HSE06@PBE gives InGa2N3 in Cm, #8 (+3% (001) biaxial strain) a theoretical band gap Eg of 1.71 eV.

PW91 predicts that ordered Fe2Sb0.5P0.5 in P4mm, #99 (at the lattice parameters of Fe4AsP) has a theoretical band gap Eg of 0.00 eV.

WC predicts that W2Se3Te in P3m1 has a theoretical band gap Eg of 0.70 eV.

HSE06@PBE predicts that ordered AlP0.5As0.5 in P3m1, #156 (+1.2% (0001) biaxial strain) has a theoretical band gap Eg of 2.37 eV.

HSE06@PBE predicts that ordered Cd0.5Zn0.5SnO3 in R3, #146 (ordered, space group R3, 50% unlike pairs) has a theoretical band gap Eg of 1.91 eV.

LDA (VWN) predicts that Mn6AlSnC2 in P4/mmm, #123 has a theoretical band gap Eg of 0.00 eV.

PBE predicts that TiVO4 in I-4m2 (+2.4% uniaxial strain along [001]) has a theoretical band gap Eg of 0.00 eV.

HSE06@PBE gives ordered Mg2Cd0.5Zn0.5As2 in Pm, #6 a theoretical band gap Eg of 1.10 eV.

rev-vdW-DF2 gives a freestanding sheet of ordered W0.5Mo0.5S2 a theoretical band gap Eg of 1.77 eV.

HSE06@PBE predicts that HfPtS4 in P2/m (+1.5% biaxial strain in the (100) plane, other dimensions held) has a theoretical band gap Eg of 1.44 eV.

PBEsol+D3(BJ) gives anti-La2O3-type Mg3Sb2 (+1% (11-20) biaxial strain) (remark: doubtful: the gap is so narrow that the bands may be crossed or inverted) a theoretical band gap Eg of 0.08 eV. In the lab, unstrained Mg3Sb2 (P-3m1) shows a band gap of 0.82 eV (0 K).

PW91 predicts that a freestanding sheet of ordered NbSe1.5Te0.5 (biaxial strain ε∥ = +3%) has a theoretical band gap Eg of 0.00 eV.

PBEsol gives ordered Ga0.625Al0.375N in Cm, #8 (ordered, space group Cm, 50% unlike pairs) a theoretical band gap Eg of 2.48 eV.

PBEsol predicts that Ta2Nb2WC5 in R-3m, #166 (+2% (0001) biaxial strain) has a theoretical band gap Eg of 0.00 eV.

PBEsol predicts that CuBiSe2 in P3m1 has a theoretical band gap Eg of 0.00 eV.

revPBE predicts that InCu7O4 in C2/m, #12 has a theoretical band gap Eg of 0.49 eV.